Simulation summary

| crystal | symmetry | system | method | remark | result |
|---|---|---|---|---|---|
| a-In-Zn-O (cation ratio In:Zn = 1:1) | - | In atom (neighbours O at 2.12, 2.15, 2.19, 2.26 and 2.32 Å; nearest metal Zn at 3.04 Å; 2.18 Å from the defect) with the most spin in its sphere at an O vacancy (charge +1; the missing O was bonded to 2 In and 3 Zn; nearest metals Zn at 1.9 Å, In at 2.2 Å, Zn at 2.4 Å, Zn at 2.6 Å and In at 2.6 Å) | HSE06 on r²SCAN geometries | not checked against measurements; a learned potential made the glass; it may ionize in a larger cell; this method's Ga and In couplings were 30 to 70% too small in two measured radicals; the isotropic part lacks core polarization; this form is never the stable one in HSE06 | isotropic ¹¹⁵In HFCC 1919 MHz; principal hyperfine parameter A_ii of ¹¹⁵In (smallest in magnitude) 1856 MHz; A_mid(¹¹⁵In) (hyperfine principal value of intermediate magnitude) 1858 MHz; largest-magnitude eigenvalue of the In-115 hyperfine matrix 2043 MHz |
| reaction MoH2Cp2* → MoH2(cyclo[CCHCHCHCH])(Cp)* + H* on Mo(110) precovered with 4.6 NH per nm² | - | slab cell with a surface area of 1.75 nm² | harmonic transition-state theory on RPBE//rev-vdW-DF2 | may be too fast, as any rise to the separated fragments isn't counted | log10 k_fwd (s⁻¹) at 200 °C 1.8; log10 k_fwd (s⁻¹) at 300 °C 3.8; log10 k_fwd (s⁻¹) at 400 °C 5.3; decadic logarithm of the reactive sticking coefficient at 300 °C in the absence of blocking by the layer -0.1 |
| hydroxylated α-Al₂O₃ (0001) facet with bridge-bonded OH at a surface concentration of 15.3/nm² | - | Cl atom (in Cl3Hf; bonded to Hf; accepting an H bond from O; Cl-Hf 2.40 Å; one of 2 alike) of the adsorbed product of the step O-H* + HfCl4 → O-HfCl3* + HCl, adsorbed at an areal density of 0.73/nm² | r²SCAN ΔSCF on r²SCAN+rVV10 geometries | not checked against measurements; the product may have lower forms | Cl 2p3/2 binding energy shift relative to Cl bonded to Hf in gas-phase HfCl₄ -3.26 eV; Cl 2p3/2 initial-state shift vs. Hf-bound Cl in HfCl₄(g) -2.42 eV; final-state contribution to the Cl 2p3/2 core-level shift relative to Cl bonded to Hf in gas-phase HfCl₄ -0.84 eV |
| gas-phase reaction CuCl(PH3) → CuCl + PH3 | - | - | a collision-limit estimate on PBE0-D3(BJ) | not checked against measurements | log10 of an upper bound on the high-pressure rate constant in s⁻¹ at 200 °C -1.7; log10 of an upper bound on the high-pressure rate constant in s⁻¹ at 300 °C 1.6; log10 of an upper bound on the high-pressure rate constant in s⁻¹ at 400 °C 3.9 |
| CoSi2 | Fm-3m | free-standing 1.53 nm thick (111) film, 15 atomic layers, both faces Si-terminated and cut 0.77 Å above the next Co layer | PBEsol on rescaled r²SCAN geometries | - | Fermi-level DOS per atom 0.471 states/(eV atom) |
| CH₃N(CH₂)CHCN(CH₂)CH₃ adsorbed on Ni-terminated δ-Ni₂Si(100) (axes b < a < c) | - | - | rev-vdW-DF2 | this method missed its lab check | formation energy (gas-phase references: CH₄, NH₃, H₂) 6.33 eV |
| Lu-doped wurtzite AlN with Lu on 16.7% of cation sites | - | (0001) film, +2% epitaxial strain, one Al₄₀Lu₈N₄₈ SQS supercell, single-domain state | LDA | not checked against measurements | piezoelectric coefficient e33 2.57 C/m²; piezoelectric coefficient e31 -0.70 C/m²; piezoelectric coefficient e15 -0.21 C/m²; clamped-film piezoelectric coefficient e31,f -2.05 C/m² |
| amorphous SiO2 with 4.1 OH per nm² | - | reaction [C2H3O2]* + Mo(cht)(CO)3 → [C2H3O2]Mo(cht)(CO)2* + CO (Mo(cht)(CO)3 = tricarbonyl(cycloheptatriene)molybdenum) at a full inhibitor layer of acetic acid (bound by AcOH + OH* → C2H3O2* + H2O; 3.4 per nm²), less one molecule per cell,, 1.45 nm² cell | r²SCAN+rVV10 | not checked against measurements; one patch of a glass that a learned potential made; the slab has a lower form | ΔE_r for forming the adsorbed products from the non-interacting reactants 0.57 eV; overall reaction energy, separated reactants to separated products 0.80 eV |
| gaseous N,N'-diisopropylacetamidine (HiPr-amd) | - | C atom (bonded to 3 H and C; C-C 1.52 Å; one of 2 alike), in the isolated-molecule limit | RPBE ΔSCF on r²SCAN+rVV10 geometries | - | binding energy E_b of the carbon 1s level with respect to the vacuum level on a scale anchored to one measured peak 289.84 eV; ΔE_B(C 1s) relative to C bound to 4 H in CH₄(g) -1.00 eV |
| Ru(0001)-(2×2) with 0.25 ML of O in hcp sites | - | surface O atom (bonded to 3 Ru, and to Si of the adsorbate; 0.2 Å above the adsorbate-free surface's top heavy atom) beside reacted SiH(NMe2)3 (split into C6H18N3Si (on O) and H (on Ru)), adsorbed at an areal density of 0.99/nm² | r²SCAN ΔSCF on r²SCAN+rVV10 geometries | its lab check passed, but had no case like this; other products may be lower | O 1s core-level binding energy (CLBE, Fermi-level reference, aligned to one measured peak) 531.31 eV |
| hydroxylated m-ZrO₂(1̄11) surface (4.5 bridging OH/nm²) | - | reaction Ru(tmm)(CO)3 → Ru(tmm)(CO)2* + CO (Ru(tmm)(CO)3 = tricarbonyl(trimethylenemethane)ruthenium) at a full inhibitor layer of aniline (bound by aniline + OH* → C6H6N* + H2O; 2.3 per nm²), in-plane cell area 1.33 nm² | ωB97M-V//r²SCAN+rVV10 | not checked against measurements | transition-state energy referenced to the reactants at infinite separation 1.27 eV; surface reaction barrier starting from the adsorbed state 2.20 eV; change in transition-state energy on inhibition, inhibited minus uninhibited, most favourable site on each surface 0.59 eV; ΔE_r for forming the adsorbed products from the non-interacting reactants 0.64 eV |
| Ru substituting for Co at the coincidence interface of Si-terminated CoSi2(111) with β-Si3N4(0001) | - | A = 0.49 nm² per solute, coincidence lattice of 4:1 surface meshes, azimuthal rotation 0°, Si₃N₄ strained by -1.2% and -1.2% | r²SCAN | not checked against measurements; an idealized interface, with no sites tried inside the Si3N4 | lowest segregation energy, referenced to a substitutional site in bulk CoSi₂ (negative values favour segregation) -1.11 eV |
| bixbyite Y₂O₃ | - | V_Y-Si_Y associate, charge -2, C1 symmetry, local vibrational mode: the 3rd highest of 4, mainly a stretch of O-Si | PBEsol at r²SCAN's lattice | its lab check passed, but had no case like this | harmonic vibrational frequency 729 cm^-1 |
| gaseous TaEt3 | - | - | r²SCAN-D4//PBE0-D3(BJ) | a ground state's spin is unsure | E(S = 1) − E(S = 0) -1.9 kJ/mol |
| a-In-Zn-O (cation ratio In:Zn = 1:5) | - | O atom (bonded to 4 Zn at 1.89 to 2.39 Å), no defects, quench #2 | LAK on r²SCAN geometries | such values missed their lab check; a learned potential made the glass | electric quadrupole coupling constant C_Q of the O-17 nucleus 2.84 MHz |
| Au | - | Al_Au defect | r²SCAN | the same calculation in PBEsol missed its lab check | V_rel -2.9 Å^3; formation energy sensitivity to equibiaxial tensile strain in the (111) plane, ∂E_form/∂ε 15 meV/%; formation energy change per unit tensile strain under [100] uniaxial stress 2 meV/% |
| Cl at the coincidence interface of Cu(111) with Al-terminated α-Al2O3(0001) | - | one solute atom per 0.72 nm², matched at 13:4 surface cells, rotated by 13.9°, Al2O3 strained by -4.2% and -4.2% | RPBE | not checked against measurements; an idealized interface, with no sites tried inside the Al2O3; the cell's two interfaces act on each other across the thin layer | minimum segregation energy over all sites, relative to a substitutional site in bulk Cu (negative if bound) -1.97 eV |
| gaseous W(SiMe3)F5⁻ | - | doublet, anion of: pentafluoro(trimethylsilyl)tungsten | ωB97X-D3(BJ) | - | Hirshfeld charge on W 0.57 e; Hirshfeld charge on the trimethylsilyl ligand -0.26 e; Hirshfeld q_min(F) -0.32 e; most positive Hirshfeld charge on a single F atom -0.21 e; W Hirshfeld spin population 0.79; Hirshfeld spin population on the trimethylsilyl ligand 0.03 |
| clean Si(001)-2×1 | - | reaction AsH3(g) → AsH2* + H* (dissociative adsorption) at neighbouring atoms of two dimers in one row (bare Si and bare Si), 2.36 nm² cell | r²SCAN+rVV10 | - | zero-point vibrational contribution to the activation energy out of the adsorbed precursor state -0.10 eV; ZPE correction to the apparent activation barrier, measured from the separated reactants -0.02 eV; zero-point energy correction to the adsorption energy before reaction 0.08 eV |
| unsupported 8-cation-layer HfO₂ (110) slab cleaved from the monoclinic P21/c phase | - | clean film held at -3% biaxial lattice strain | r²SCAN+rVV10 | not checked against measurements | bulk stress σ_xx at the same strain (x along the 5.09 Å in-plane cell edge, tension positive) -8.31 GPa; in-plane normal stress of the equally strained bulk transverse to the 5.09 Å lattice vector (positive in tension) -15.34 GPa; absolute in-plane shear stress of the equally strained bulk along the 5.09 Å lattice vector 0.80 GPa; in-plane surface stress τ in the direction of the 5.09 Å cell vector (positive in tension) -3.92 N/m; τ_⊥ (surface stress normal to the 5.09 Å cell edge, tension positive) 0.69 N/m; shear surface stress abs(f_12) (axis 1 along the 5.09 Å lattice vector) 0.67 N/m |
| amorphous InGaZnO4 of low density (4.75 g/cm³) | - | In atom (with a share of the trapped electrons; neighbours O at 2.09, 2.18, 2.26 and 2.38 Å; nearest metal In at 2.84 Å; 1.64 Å from the defect) at an O vacancy holding one H (charge -1; as H on metal; the missing O was bonded to 3 In; nearest metals In at 1.6 Å, In at 1.9 Å, In at 2.1 Å, Zn at 3.0 Å and Zn at 3.3 Å) | r²SCAN | not checked against measurements; a learned potential made the glass; it may ionize in a larger cell; metals trap two of the electrons, and in HSE06 such forms are almost never as stable as charge +1; without the cell's charged background, about 0.2 eV higher per unit of positive charge; with the core hole its sign may differ | In 1s binding energy shift in the initial-state approximation, relative to the In mean in the pristine film -0.37 eV; initial-state chemical shift of the In 1s XPS binding energy from the same atom's defect-free value 0.03 eV |
| aqueous reaction of H₂O₂ with GeH₂(OH)-GeH₃ (a model cluster for germanium) that oxidizes the Ge–Ge bond | - | multistep oxidation in 1 M etchant with 3 extra explicit solvent waters | r²SCAN-D4/SMD//B3LYP-D4 | this method missed its lab check | Gibbs free energy of the reactant complex relative to the separated reactants at 25 °C 14.9 kJ/mol; Gibbs free energy change for forming the intermediate adduct from the separated reactants at 25 °C 77.3 kJ/mol; ΔG(isolated reactants → TS2) at 25 °C (Ge-O forms while Ge-Ge and O-O break in TS2) 104.5 kJ/mol; ΔG_PC relative to isolated reactants (T = 25 °C) -352.3 kJ/mol |
| hydrogen interstitial defect in amorphous In-Ga-Zn oxide of metal composition In:Ga:Zn = 1:2:1 | - | 171-atom model no. 3 | r²SCAN | a learned potential made the glass; not checked against measurements; the RPA puts such levels lower in energy | energy below the CB edge at which the formation energies of the most stable +1 site and the most stable -1 site cross (hydride only for charge -1) -0.93 eV; (+1/-1) charge transition level below the conduction band minimum, between the most stable site of each charge state -0.84 eV |
| SiBr₃I* → SiBr₃* + I* on the Si-terminated TaSi₂(101̄2) surface | - | - | RPBE//rev-vdW-DF2 | - | transition-state energy referenced to the vapor-phase reactant 0.63 eV |
| clean NiSi(010) (Pnma setting, b the shortest axis) | - | F atom (bonded to Mo, and to Ni of the surface) of intact adsorbed MoF6, adsorbed at an areal density of 0.89/nm² | RPBE ΔSCF on r²SCAN+rVV10 geometries | its lab check passed, but had no case like this; the thin slab distorts; the surface is metastable, as it has a lower form; partly dissociated, with a bond stretched by over 18%; at best metastable, as a reacted form is lower | F 1s core-level binding energy (CLBE, Fermi-level reference, aligned to one measured peak) 684.29 eV |
| C interstitial near SiO₂ on polar-face 4H-SiC | - | 1.0 Å into the amorphous SiO2 from interface 1, the Si face, (0001), of 4H-SiC against SiO2, bonded to 1 H + 1 O + 1 Si at charge +2, bonded to 1 O + 3 Si at charge -2 | HISS | one site in one model; one charge is only metastable; includes a wider rearrangement of the stack; the same calculation in HSE06 missed its lab check | E_t − E_v (-1/-2), 4H-SiC 4.34 eV |
| reaction Co(Me-amd)2(g) + 4/3 AlH(CH3)2(g) → CoAl(s) + 1/3 AlH2(Me-amd)(g) + 5/3 CH3CN(g) + 13/6 C2H4(g) + 5/3 HCN(g) + 25/6 H2(g) | - | Me-amd: N,N'-dimethylacetamidinate | rev-vdW-DF2 | this method missed its lab check, putting depositions too far uphill | ΔE_elec of reaction 3.25 eV; free energy of reaction, ΔG_r, at 200 °C and a partial pressure of 1 bar for each gas -2.30 eV; free energy of reaction, ΔG_r, at 300 °C and a partial pressure of 1 bar for each gas -3.25 eV; free energy of reaction, ΔG_r, at 400 °C and a partial pressure of 1 bar for each gas -4.20 eV |
| amorphous Ta2O5 with 4.7 OH per nm² | - | reaction Hacac → acac* + H* (by O-H scission; Hacac = acetylacetone (enol)), 1.27 nm² cell, gas at 10 Pa | transition-state theory on rev-vdW-DF2//r²SCAN+rVV10 | this method missed its lab check on sticking probabilities; one patch of a glass that a learned potential made; the product can fall back, so it assumes a further step that takes 1 s; the product is barely a minimum; the slab has a lower form; with estimated vibrations | log₁₀ of the net reaction rate per surface site (s⁻¹) at 150 °C, side reactions ignored -3.8; log₁₀ of the net reaction rate per surface site (s⁻¹) at 250 °C, side reactions ignored -6.0; log₁₀ of the net reaction rate per surface site (s⁻¹) at 350 °C, side reactions ignored -7.5; log₁₀ of the net reaction rate per surface site (s⁻¹) at 450 °C, side reactions ignored -8.5 |
| the aqueous cleavage of the Ga-O bond of Ga(OH)2(H2O)-OSi(OH)3 (a cluster model of a silicate of Ga) by HCl | - | 3 further explicit waters, etchant at 1 mol/L, its parts already together, a path on which the metal first binds the new group | ωB97M-V/C-PCM//B3LYP-D4 | this method missed its lab check; includes the metal's uptake of water; the metal may hold too few waters; forms with a further bridge, which can be much lower, were left out | Gibbs free energy of the reactant complex relative to the separated reactants at 25 °C -27.0 kJ/mol; ΔG of TS1 for Ga-Cl bond formation at 25 °C with respect to the separate reactants -31.7 kJ/mol; Gibbs free energy of the first intermediate (bond intact, new non-water ligand on the metal) relative to the separated reactants at 25 °C -59.5 kJ/mol; ΔG(separated reactants → Int2) at 25 °C, with the bond still intact and a new ligand other than water on the metal -34.7 kJ/mol; G(TS3, Ga-O breaking) − ΣG(isolated reactants) at 25 °C -29.7 kJ/mol; ΔG_PC relative to isolated reactants (T = 25 °C) -44.7 kJ/mol |
| hydroxylated β-Ga₂O₃(010) slab with initial terminal and bridging OH densities of 5.8 and 5.8 nm⁻², respectively, and Cl in place of 8.7 OH per nm² | - | 1.37 nm² slab cell | r²SCAN+rVV10 | a rebuilt layer, which a real surface needn't reach | mean Bader charge of added Cl bonded to 1 Ga -0.58 e; average Cl-Ga distance for added Cl with 1 bonded Ga neighbors 2.142 Å |
| gas-phase reaction Ru(cyclo[CHCHCHCHN])(EtCp) + Si(OH)(NH2)3 → Ru(cyclo[CHCHCHCHN])(OSi(NH2)3) + EtCpH | - | second reactant: a molecular model of a silanol on nitride; surface modeled: silicon nitride; EtCpH: 1-ethylcyclopentadiene | r²SCAN-D4//ωB97X-D3(BJ) | not checked against measurements; the new group bends back onto the metal, which a surface may not allow | ΔH_rxn at 298 K 188.6 kJ/mol |
| β-Si3N4(0001) with 6.0 F and 6.0 NH per nm² | - | etch step (*N)2(*NH)SiF + CHF3(g) → (*N)2SiF2···*NH(CHF2) (CHF3 adding across the Si-N back bond (to *NH)), 1.50 nm² cell | r²SCAN+rVV10 | - | dipole change Δμ per cell along the outward surface normal (TS minus starting surface) 0.09 e Å; Δμ_z per cell (surface with adsorbed products − initial surface, z pointing out of the surface) -0.24 e Å |